Relaxed structures from a DFT study of these cases:
- N on O's site with added H near the interface of amorphous Al2O3 on amorphous InGaZnO4
- N on O's site near the interface of amorphous Al2O3 on amorphous InGaZnO4

They can include metastable forms and reference structures, such as a clean host or a free molecule. Learned potentials proposed many of the starting structures, and made any amorphous part.

A periodic cell (Al52Ga20HIn20NO157Zn20, charge +5, net moment 1 μB), relaxed in r2SCAN:
271
Lattice="11 0 0 0 11 0 0 0 25.6374" pbc="T T T"
O 7.547 9.47 0.247
Ga 8.303 3.746 0.281
O 0.265 9.907 0.264
In 2.606 3.913 0.518
O 5.658 7.172 0.638
Zn 6.964 0.257 0.719
Zn 3.563 0.461 0.673
In 9.393 9.075 1.019
Ga 5.698 5.292 1.063
O 8.992 5.288 1.136
In 3.566 7.487 1.128
O 5.843 3.242 1.158
In 10.955 6.122 1.162
O 1.388 7.698 1.183
O 3.845 5.348 1.419
O 9.106 2.631 1.561
Zn 10.99 2.905 1.633
O 3.186 2.128 1.73
O 3.282 9.832 1.72
O 0.455 0.98 1.769
Zn 1.412 9.617 1.858
O 0.961 4.445 2.239
O 5.737 0.263 2.397
O 8.718 10.639 2.405
Ga 5.525 2.108 2.498
O 9.616 7.539 2.53
O 6.395 5.611 2.866
Zn 8.39 5.899 2.902
Ga 10.289 0.353 3.013
O 4.294 7.731 3.16
Zn 8.639 2.953 3.356
Ga 2.77 2.006 3.503
O 0.29 9.744 3.477
In 4.235 9.913 3.569
O 6.975 2.169 3.717
O 1.011 6.716 3.823
O 4.494 2.769 3.921
Zn 4.93 4.765 3.887
Ga 1.388 4.891 3.991
Ga 10.664 7.98 3.978
In 7.338 10.976 4.064
O 9.331 4.467 4.333
Zn 2.845 7.154 4.313
O 9.95 1.519 4.399
In 6.014 7.404 4.352
O 2.891 0.425 4.47
O 1.59 2.983 4.509
O 3.181 5.217 4.625
O 5.959 9.498 4.651
O 7.952 6.985 4.943
Zn 1.441 10.071 5.004
O 2.922 8.864 5.204
Zn 10.684 3.258 5.314
Ga 5.844 2.518 5.374
O 6.165 4.352 5.499
O 8.7 10.076 5.462
O 10.681 8.186 5.792
O 6.87 1.09 5.927
In 8.172 5.113 5.929
O 0.827 4.834 6.025
O 5.117 6.909 6.228
In 2.74 3.849 6.295
In 9.759 0.599 6.361
Zn 2.952 0.773 6.546
O 4.323 2.254 6.51
In 8.667 8.298 6.584
Zn 0.312 6.548 6.708
O 0.774 10.797 6.679
O 9.938 2.634 7.038
In 3.818 8.283 7
O 9.382 6.367 7.332
Zn 5.638 5.373 7.376
O 4.236 10.402 7.44
In 6.422 10.812 7.434
O 2.108 2.283 7.684
O 1.704 7.716 7.654
O 7.426 4.463 7.813
Ga 0.786 9.349 7.827
O 3.97 4.45 7.872
O 7.021 8.847 7.856
O 8.483 0.48 8.087
Ga 4.28 2.49 8.446
In 8.082 2.573 8.432
O 6.057 1.719 8.601
In 0.394 3.161 8.598
O 10.076 9.167 8.586
Zn 8.664 5.516 8.948
O 4.043 8.292 9.162
O 1.888 9.87 9.307
Ga 3.893 10.174 9.338
O 5.503 6.006 9.366
O 9.539 3.874 9.552
O 1.729 4.495 9.57
In 6.21 7.947 9.581
O 3.634 1.01 9.674
Ga 3.825 5.095 9.65
Zn 2.119 7.758 9.654
O 10.887 1.452 9.806
In 9.427 0.004 9.887
Zn 1.613 0.685 9.934
O 8.284 7.073 10.122
Ga 9.879 8.049 10.073
O 4.364 3.391 10.189
O 5.689 10.092 10.248
Zn 6.255 1.006 10.399
O 0.398 7.144 10.426
O 8.088 1.545 10.573
O 3.069 6.299 10.951
Ga 3.634 2.185 11.342
In 0.995 5.365 11.282
O 9.709 9.478 11.29
In 9.392 2.895 11.483
O 2.037 1.443 11.687
Zn 7.836 6.348 11.912
Ga 4.11 7.493 11.915
O 3.424 9.284 11.873
O 5.946 7.68 12.02
O 5.136 1.209 12.121
Zn 5.132 10.201 12.2
O 10.989 3.892 12.261
O 8.163 4.529 12.289
O 3.723 3.645 12.831
O 10.067 1.285 12.868
Ga 0.916 1.257 13.091
Ga 9.846 9.008 13.077
N 5.05 3.733 13.161
O 8.384 7.797 13.166
Ga 2.277 9.157 13.349
O 0.588 8.234 13.359
O 5.438 4.923 13.457
Ga 5.88 2.06 13.552
O 1.175 5.539 13.632
O 3.354 7.287 13.567
Zn 3.203 5.35 13.69
Ga 6.693 8.273 13.726
O 6.215 10.093 13.892
O 7.546 2.442 14.024
Al 8.082 4.172 13.991
O 1.498 10.746 13.953
Al 0.272 4.027 14.063
O 1.241 2.591 14.262
Al 0.717 6.966 14.616
O 9.54 9.982 14.584
In 9.278 1.121 14.824
O 9.629 3.844 14.754
O 7.54 5.592 14.912
O 3.158 9.254 15.058
O 5.054 1.351 15.248
O 5.76 7.571 15.204
H 4.079 1.09 15.258
O 4.061 5.752 15.537
O 10.209 7.2 15.47
Al 3.66 7.56 15.47
Al 6.172 10.798 15.547
Al 5.846 5.708 15.657
Al 1.991 10.422 15.725
O 1.956 6.855 15.815
O 3.098 3.493 15.879
Al 8.655 6.496 16.045
Al 9.884 8.955 16.017
O 7.714 0.387 16.108
Al 1.482 2.525 16.066
O 0.719 4.301 16.051
O 2.468 1.037 16.197
O 10.629 1.89 16.338
Al 2.415 5.122 16.258
O 8.223 8.261 16.316
O 0.505 9.644 16.384
Al 4.569 2.91 16.549
O 5.895 4.044 16.479
Al 9.919 3.583 16.658
O 5.535 9.705 16.727
Al 6.554 8.183 16.939
O 8.991 5.117 17.101
O 8.153 2.78 17.181
O 6.724 6.335 17.258
O 3.976 7.69 17.351
Al 7.357 4.319 17.526
O 2.759 10.172 17.627
Al 7.885 1.134 17.752
Al 4.236 9.333 17.901
O 4.363 1.985 17.966
O 1.578 2.562 18.022
O 2.545 5.221 17.984
Al 0.994 9.56 18.122
Al 2.679 1.051 18.186
O 10.361 3.484 18.482
Al 2.785 6.894 18.457
O 6.49 0.486 18.62
O 1.411 7.942 18.611
O 10.219 9.073 18.57
O 9.356 0.765 18.668
Al 10.914 1.769 18.692
Al 1.176 4.285 18.745
O 6.747 8.453 18.691
O 0.928 0.212 18.812
O 0.128 5.723 18.893
Al 7.223 6.735 19.143
O 7.492 4.715 19.249
Al 9.473 5.021 19.244
O 8.959 6.806 19.297
Al 10.713 7.414 19.305
Al 5.173 1.479 19.52
O 4.578 9.325 19.656
Al 9.489 10.281 19.655
Al 6.402 9.921 19.829
O 3.405 0.845 19.87
O 3.497 6.727 20.043
O 5.976 6.345 20.337
O 0.482 1.913 20.444
O 1.893 4.222 20.41
O 6.044 2.776 20.464
O 8.014 10.16 20.512
Al 0.991 0.188 20.742
Al 6.166 4.589 20.81
Al 4.889 7.72 20.824
O 2.072 9.753 20.84
O 5.617 0.323 20.899
O 9.794 4.685 20.957
O 0.123 7.454 21.027
Al 3.778 10.424 20.993
Al 2.973 5.45 21.14
O 10.455 10.379 21.082
Al 1.304 2.97 21.538
O 6.252 8.745 21.457
O 4.408 4.532 21.653
Al 6.641 1.637 21.849
Al 1.677 8.172 21.798
Al 0.078 5.77 21.856
O 3.635 8.309 22.032
O 1.849 6.285 22.21
Al 7.625 9.606 22.157
O 8.298 2.33 22.274
O 7.21 4.841 22.302
Al 8.895 4.182 22.416
O 1.013 0.482 22.541
O 2.707 2.439 22.53
O 0.448 3.973 22.671
O 3.893 10.941 22.777
Al 4.162 3.339 22.938
Al 10.622 10.24 22.886
O 7.023 0.09 23.032
O 9.092 9.071 23.008
O 5.625 2.364 23.146
O 9.787 5.919 23.11
Al 2.486 0.836 23.331
O 0.794 8.87 23.294
O 5.042 6.464 23.531
Al 6.59 5.767 23.694
Al 4.144 7.924 23.665
Al 9.286 7.448 23.774
Al 5.376 10.838 23.765
Al 8.721 1.701 23.893
O 10.028 0.528 24.214
O 9.344 3.525 24.237
O 7.586 7.168 24.21
O 5.36 9.132 24.265
Al 0.127 3.925 24.365
O 4.075 3.47 24.705
O 2.84 8.043 24.82
O 2.16 0.496 24.989
Al 5.73 2.633 25.025
Al 1.054 8.388 25.028
O 6.71 4.623 25.093
O 7.508 1.949 25.192
O 10.285 7.644 25.24
Al 6.545 8.216 25.207
O 5.213 0.801 25.271
O 1.025 5.134 25.259
O 0.652 2.574 25.377
Al 0.46 0.737 25.516

A periodic cell (Al52Ga20HIn20NO157Zn20, charge +5, net moment 1 μB), relaxed in r2SCAN:
271
Lattice="11 0 0 0 11 0 0 0 25.6374" pbc="T T T"
O 0.247 9.856 0.237
Ga 8.27 3.71 0.278
O 7.519 9.427 0.257
In 2.564 3.883 0.452
Zn 6.907 0.212 0.682
Zn 3.517 0.485 0.68
O 5.634 7.151 0.688
In 10.885 6.081 1.044
In 9.374 9.042 1.021
Ga 5.65 5.261 1.07
O 8.945 5.259 1.139
In 3.531 7.455 1.146
O 5.779 3.207 1.16
O 1.346 7.638 1.214
O 3.786 5.31 1.425
O 9.066 2.617 1.579
Zn 10.955 2.819 1.579
O 0.401 0.909 1.726
O 3.054 2.126 1.742
O 3.27 9.838 1.728
Zn 1.402 9.597 1.824
O 0.97 4.39 2.076
O 5.754 0.25 2.405
O 8.729 10.57 2.429
Ga 5.617 2.09 2.532
O 9.657 7.472 2.518
O 6.38 5.569 2.87
Zn 8.387 5.873 2.921
Ga 10.299 0.283 3.033
O 4.225 7.691 3.183
Zn 8.723 2.908 3.412
Ga 2.771 1.993 3.531
O 0.322 9.67 3.474
In 4.205 9.892 3.579
Ga 1.642 4.837 3.684
O 7.028 2.16 3.76
O 4.512 2.72 3.921
Zn 5 4.703 3.945
O 1.027 6.539 4.025
Ga 10.716 7.883 3.958
In 7.329 10.915 4.06
In 5.983 7.358 4.334
O 10.04 1.507 4.385
O 9.374 4.457 4.385
Zn 2.854 7.137 4.438
O 2.853 0.435 4.512
O 1.599 3.107 4.526
O 3.234 5.183 4.65
O 5.948 9.434 4.6
O 7.928 6.938 4.915
Zn 1.411 10.04 5.032
O 2.932 8.879 5.236
Ga 5.837 2.466 5.409
Zn 10.74 3.363 5.375
O 8.744 10.069 5.431
O 6.178 4.296 5.546
O 10.701 8.123 5.764
O 6.764 0.971 5.896
In 8.168 5.092 5.96
O 5.077 6.876 6.233
In 9.77 0.611 6.345
In 2.768 3.858 6.357
O 4.294 2.277 6.541
In 8.679 8.285 6.53
Zn 2.957 0.757 6.607
O 0.824 4.651 6.702
O 0.777 10.801 6.693
Zn 0.338 6.535 6.766
O 9.878 2.633 7.01
In 3.86 8.32 7.032
O 9.366 6.382 7.324
Zn 5.649 5.391 7.445
O 4.246 10.419 7.49
In 6.437 10.813 7.521
O 1.733 7.764 7.685
O 7.021 8.819 7.805
O 2.135 2.19 7.866
O 3.988 4.448 7.942
O 7.429 4.482 7.86
Ga 0.845 9.404 7.904
O 8.497 0.465 8.071
Ga 4.347 2.506 8.501
In 8.146 2.588 8.458
In 0.421 3.391 8.487
O 6.12 1.749 8.601
O 10.123 9.188 8.617
Zn 8.672 5.559 8.966
O 4.056 8.316 9.185
O 1.914 10.001 9.343
O 5.532 6.03 9.428
Ga 3.894 10.191 9.414
O 9.593 3.941 9.548
In 6.229 7.984 9.565
Zn 1.694 0.968 9.696
O 3.765 1.033 9.739
Ga 3.833 5.08 9.733
Zn 2.17 7.751 9.681
O 10.85 1.543 9.776
O 1.814 4.445 9.756
In 9.474 10.979 9.854
O 8.319 7.129 10.114
Ga 9.934 8.073 10.109
O 4.487 3.41 10.249
O 5.76 10.101 10.232
Zn 6.293 1.046 10.431
O 0.444 7.146 10.416
O 8.147 1.574 10.547
O 3.119 6.34 10.988
In 9.731 2.686 11.343
O 9.737 9.493 11.32
Ga 3.694 2.201 11.388
In 1.016 5.405 11.381
O 1.997 1.629 11.586
H 7.116 4.312 11.819
Zn 7.777 6.605 11.919
Ga 4.188 7.503 11.949
O 3.512 9.295 11.868
O 5.201 1.227 12.139
O 6.018 7.722 12.08
O 7.926 4.674 12.207
Zn 5.208 10.227 12.235
O 10.699 4.145 12.352
O 10.181 1.204 12.839
O 3.764 3.633 12.863
Ga 1.036 1.255 13.078
Ga 9.916 9.065 13.128
N 5.088 3.717 13.191
O 8.443 7.856 13.237
O 0.638 8.253 13.369
Ga 2.355 9.143 13.351
O 5.465 4.923 13.47
O 1.213 5.564 13.641
O 3.384 7.292 13.572
Ga 5.919 2.02 13.652
Zn 3.234 5.343 13.719
O 7.654 2.471 13.844
Ga 6.76 8.34 13.84
O 6.269 10.13 13.921
O 1.628 10.766 13.912
Al 8.078 4.195 13.977
Al 0.238 4.095 14.116
O 1.199 2.643 14.218
O 9.589 9.992 14.65
Al 0.747 7.004 14.653
In 9.295 1.11 14.792
O 9.596 3.943 14.783
O 7.544 5.622 14.888
O 3.207 9.25 15.063
O 5.753 7.572 15.219
O 5.25 1.419 15.256
O 4.068 5.755 15.538
O 10.241 7.217 15.516
Al 3.688 7.564 15.485
Al 6.151 10.892 15.578
Al 5.842 5.688 15.66
Al 2.06 10.451 15.704
O 1.987 6.858 15.837
O 3.091 3.48 15.857
Al 1.449 2.56 16.047
O 0.718 4.333 16.035
Al 8.68 6.498 16.022
O 7.766 0.37 16.112
Al 9.901 8.975 16.14
O 2.313 1.056 16.272
O 10.583 1.94 16.296
Al 2.451 5.105 16.266
O 8.204 8.242 16.29
O 0.579 9.63 16.331
Al 4.589 2.743 16.377
O 5.869 4.018 16.428
Al 9.851 3.588 16.672
O 5.554 9.72 16.723
Al 6.541 8.181 16.929
O 8.947 5.135 17.122
O 8.119 2.802 17.183
O 6.669 6.321 17.269
O 3.981 7.704 17.361
Al 7.284 4.329 17.52
O 2.786 10.188 17.624
Al 7.887 1.147 17.729
O 4.347 1.971 17.907
Al 4.257 9.351 17.887
O 1.536 2.599 18.041
O 2.526 5.237 17.991
Al 2.662 1.091 18.14
Al 1.034 9.585 18.06
Al 2.76 6.917 18.433
O 10.164 9.082 18.397
O 10.32 3.492 18.481
O 6.491 0.502 18.605
O 1.382 7.971 18.603
O 9.351 0.779 18.656
Al 10.905 1.784 18.696
Al 1.147 4.304 18.724
O 6.725 8.458 18.684
O 0.907 0.203 18.801
O 0.093 5.738 18.85
Al 7.187 6.737 19.133
O 7.443 4.734 19.248
Al 9.433 5.04 19.202
O 8.928 6.833 19.281
Al 10.688 7.425 19.254
Al 5.154 1.51 19.463
Al 9.478 10.268 19.588
O 4.566 9.347 19.654
O 3.38 0.895 19.849
Al 6.392 9.939 19.804
O 3.455 6.748 20.029
O 5.945 6.367 20.349
O 0.45 1.886 20.446
O 6.006 2.796 20.448
O 1.849 4.231 20.4
O 8.012 10.15 20.482
Al 0.98 0.162 20.711
Al 6.139 4.605 20.795
Al 4.851 7.745 20.806
O 2.099 9.756 20.841
O 5.599 0.347 20.869
O 9.745 4.707 20.917
Al 3.779 10.492 20.946
O 0.107 7.461 20.98
O 10.461 10.305 21.017
Al 2.937 5.458 21.117
Al 1.273 2.964 21.51
O 6.215 8.77 21.457
O 4.371 4.545 21.651
Al 6.603 1.652 21.82
Al 0.033 5.774 21.809
Al 1.673 8.154 21.771
O 3.604 8.226 22.058
Al 7.604 9.609 22.128
O 1.794 6.26 22.194
O 8.268 2.318 22.252
O 7.182 4.827 22.299
Al 8.878 4.169 22.385
O 0.977 0.442 22.523
O 2.664 2.428 22.523
O 0.352 3.924 22.624
Al 10.6 10.198 22.837
O 3.878 10.933 22.75
Al 4.129 3.329 22.914
O 7 0.085 23.024
O 9.063 9.05 22.977
O 5.598 2.363 23.133
O 9.754 5.909 23.081
Al 2.454 0.808 23.305
O 0.771 8.835 23.271
O 5.012 6.419 23.641
Al 6.567 5.728 23.706
Al 9.245 7.431 23.743
Al 4.111 7.88 23.686
Al 5.348 10.804 23.75
Al 8.67 1.661 23.868
O 9.988 0.489 24.186
O 9.295 3.5 24.235
O 7.56 7.135 24.221
Al 0.079 3.873 24.319
O 5.326 9.104 24.276
O 4.045 3.442 24.687
O 2.806 8.018 24.845
O 2.136 0.463 24.967
Al 5.697 2.608 25.013
Al 1.025 8.359 25.003
O 6.676 4.583 25.108
O 7.474 1.916 25.191
O 0.984 5.105 25.168
O 10.25 7.621 25.212
Al 6.506 8.173 25.214
O 5.173 0.776 25.258
O 0.616 2.529 25.333
Al 0.424 0.686 25.47

A periodic cell (Al52Ga20HIn20NO157Zn20, charge +5, net moment 1 μB), relaxed in r2SCAN:
271
Lattice="11 0 0 0 11 0 0 0 25.6374" pbc="T T T"
O 0.246 9.858 0.237
Ga 8.271 3.71 0.273
O 7.518 9.43 0.252
In 2.564 3.885 0.45
Zn 6.911 0.216 0.678
Zn 3.518 0.481 0.677
O 5.635 7.155 0.691
In 10.885 6.083 1.043
In 9.371 9.042 1.016
Ga 5.651 5.263 1.066
O 8.947 5.257 1.14
In 3.531 7.455 1.144
O 5.778 3.209 1.155
O 1.344 7.639 1.214
O 3.787 5.311 1.424
O 9.067 2.614 1.572
Zn 10.954 2.82 1.575
O 0.405 0.911 1.726
O 3.058 2.125 1.736
O 3.267 9.837 1.726
Zn 1.399 9.596 1.824
O 0.97 4.389 2.072
O 5.75 0.248 2.401
O 8.725 10.577 2.416
Ga 5.608 2.089 2.523
O 9.652 7.474 2.515
O 6.379 5.57 2.867
Zn 8.385 5.874 2.92
Ga 10.295 0.284 3.023
O 4.224 7.69 3.18
Zn 8.716 2.911 3.402
Ga 2.768 1.991 3.523
O 0.313 9.669 3.471
In 4.204 9.89 3.575
O 7.022 2.163 3.748
Ga 1.634 4.835 3.681
O 4.507 2.721 3.914
Zn 4.993 4.705 3.933
O 1.02 6.538 4.017
Ga 10.708 7.882 3.957
In 7.327 10.913 4.048
In 5.984 7.357 4.33
O 10.035 1.507 4.376
O 9.373 4.453 4.383
Zn 2.848 7.135 4.427
O 2.849 0.432 4.504
O 1.594 3.101 4.519
O 3.227 5.181 4.642
O 5.945 9.434 4.599
O 7.928 6.931 4.914
Zn 1.409 10.041 5.022
O 2.925 8.876 5.229
Ga 5.835 2.466 5.395
Zn 10.734 3.354 5.37
O 8.745 10.055 5.408
O 6.174 4.297 5.537
O 10.695 8.108 5.765
O 6.766 0.972 5.881
In 8.17 5.085 5.959
O 5.072 6.871 6.22
In 9.762 0.602 6.324
In 2.762 3.851 6.344
O 4.292 2.267 6.524
In 8.678 8.277 6.528
Zn 2.955 0.746 6.595
O 0.816 4.635 6.696
O 0.769 10.792 6.685
Zn 0.324 6.517 6.769
O 9.879 2.618 7.008
In 3.847 8.304 7.023
O 9.355 6.364 7.335
Zn 5.645 5.373 7.418
O 4.235 10.405 7.483
In 6.421 10.803 7.492
O 1.725 7.748 7.673
O 7.012 8.815 7.781
O 2.152 2.177 7.868
O 3.981 4.445 7.919
O 7.424 4.455 7.85
Ga 0.836 9.388 7.887
O 8.486 0.447 8.039
Ga 4.321 2.485 8.483
In 8.13 2.564 8.456
In 0.415 3.368 8.479
O 6.101 1.722 8.592
O 10.112 9.148 8.594
Zn 8.646 5.526 8.979
O 4.043 8.299 9.176
O 1.899 9.979 9.336
O 5.526 6.026 9.395
Ga 3.886 10.17 9.406
In 6.225 7.974 9.535
O 9.58 3.898 9.56
Zn 1.706 0.953 9.713
O 3.755 1.006 9.746
O 1.808 4.423 9.736
Ga 3.847 5.074 9.709
Zn 2.149 7.744 9.668
O 10.858 1.494 9.756
In 9.469 10.93 9.805
O 8.292 7.118 10.102
Ga 9.916 8.039 10.101
O 4.47 3.393 10.212
O 5.754 10.069 10.225
Zn 6.289 1.014 10.416
O 0.43 7.114 10.405
O 8.15 1.5 10.527
O 3.112 6.324 10.963
In 9.745 2.588 11.32
O 9.75 9.476 11.294
Ga 3.722 2.202 11.379
In 1.042 5.385 11.364
O 2.008 1.698 11.597
Zn 7.695 6.607 11.916
Ga 4.168 7.495 11.928
O 3.494 9.283 11.857
O 5.188 1.185 12.122
O 5.992 7.719 12.099
H 9.26 4.801 12.249
Zn 5.209 10.185 12.224
O 10.687 4.12 12.314
O 8.264 4.831 12.333
O 10.208 1.174 12.833
O 3.936 3.786 12.819
Ga 1.056 1.264 13.086
Ga 9.899 9.079 13.112
O 8.417 7.9 13.221
N 5.204 3.631 13.262
Ga 2.347 9.146 13.345
O 0.633 8.264 13.361
Ga 5.959 1.907 13.643
O 5.865 4.71 13.56
O 1.181 5.553 13.616
O 3.384 7.265 13.556
Zn 3.214 5.326 13.726
O 7.674 2.432 13.837
Ga 6.756 8.348 13.867
O 6.254 10.145 13.936
O 1.656 10.777 13.909
Al 7.925 4.229 14.003
Al 0.182 4.098 14.13
O 1.179 2.665 14.21
Al 0.749 7.006 14.633
O 9.59 10.013 14.636
In 9.278 1.135 14.782
O 9.527 3.959 14.784
O 7.548 5.684 14.976
O 3.2 9.235 15.052
O 5.745 7.595 15.249
O 5.256 1.406 15.274
O 4.091 5.737 15.492
O 10.255 7.235 15.512
Al 3.701 7.556 15.472
Al 6.151 10.889 15.611
Al 5.857 5.711 15.716
Al 2.068 10.448 15.709
O 3.085 3.479 15.842
O 1.999 6.839 15.805
Al 1.433 2.564 16.043
O 0.701 4.343 16.021
O 7.771 0.364 16.127
Al 8.715 6.512 16.051
Al 9.903 8.995 16.116
O 2.3 1.061 16.266
O 10.572 1.953 16.286
Al 2.448 5.101 16.256
O 8.219 8.252 16.317
O 0.576 9.639 16.33
Al 4.592 2.75 16.373
O 5.863 4.032 16.476
Al 9.826 3.594 16.668
O 5.553 9.719 16.75
Al 6.556 8.193 16.96
O 8.113 2.812 17.195
O 8.947 5.15 17.162
O 6.641 6.343 17.329
O 3.967 7.696 17.355
Al 7.281 4.337 17.553
O 2.782 10.19 17.612
Al 7.889 1.153 17.737
O 4.337 1.976 17.902
Al 4.244 9.341 17.892
O 1.532 2.607 18.033
O 2.523 5.237 17.979
Al 2.657 1.097 18.135
Al 1.024 9.591 18.063
Al 2.754 6.914 18.435
O 10.174 9.093 18.423
O 10.321 3.499 18.48
O 6.489 0.516 18.611
O 1.385 7.975 18.599
O 9.353 0.788 18.663
Al 10.905 1.793 18.7
Al 1.144 4.308 18.724
O 6.74 8.478 18.71
O 0.913 0.213 18.799
O 0.099 5.748 18.859
Al 9.438 5.05 19.206
Al 7.189 6.752 19.158
O 7.446 4.739 19.277
O 8.932 6.842 19.299
Al 10.69 7.436 19.265
Al 5.147 1.519 19.461
Al 9.475 10.278 19.599
O 4.562 9.349 19.656
O 3.376 0.899 19.846
Al 6.39 9.954 19.812
O 3.457 6.749 20.027
O 0.453 1.893 20.447
O 5.999 2.802 20.448
O 1.856 4.234 20.396
O 5.947 6.379 20.37
O 8.009 10.174 20.495
Al 0.982 0.169 20.712
Al 6.141 4.612 20.8
Al 4.849 7.753 20.811
O 2.099 9.761 20.843
O 5.591 0.355 20.87
O 9.753 4.708 20.921
Al 3.777 10.5 20.945
O 0.111 7.467 20.989
O 10.461 10.315 21.024
Al 2.94 5.463 21.118
Al 1.279 2.97 21.509
O 6.211 8.784 21.466
O 4.373 4.553 21.655
Al 6.601 1.658 21.817
Al 0.036 5.777 21.814
Al 1.675 8.159 21.775
O 3.602 8.227 22.061
Al 7.605 9.617 22.135
O 8.267 2.321 22.248
O 1.797 6.263 22.196
O 7.184 4.829 22.304
Al 8.878 4.171 22.384
O 0.978 0.449 22.525
O 2.669 2.431 22.521
O 0.362 3.931 22.625
Al 10.602 10.204 22.84
O 3.877 10.935 22.751
Al 4.131 3.334 22.913
O 7 0.092 23.029
O 9.064 9.055 22.979
O 5.599 2.368 23.133
O 9.755 5.911 23.083
Al 2.456 0.813 23.306
O 0.773 8.842 23.274
O 5.014 6.423 23.649
Al 6.569 5.732 23.708
Al 9.245 7.434 23.742
Al 4.11 7.883 23.688
Al 5.347 10.807 23.75
Al 8.667 1.661 23.863
O 9.987 0.492 24.186
O 9.297 3.501 24.23
O 7.561 7.139 24.22
Al 0.081 3.875 24.318
O 5.323 9.108 24.278
O 4.045 3.446 24.686
O 2.805 8.02 24.846
O 2.137 0.463 24.967
Al 5.697 2.61 25.012
Al 1.024 8.362 25.004
O 6.679 4.588 25.109
O 7.474 1.92 25.188
O 0.984 5.108 25.168
O 10.251 7.623 25.211
Al 6.504 8.175 25.213
O 5.174 0.779 25.257
O 0.618 2.53 25.331
Al 0.425 0.688 25.469
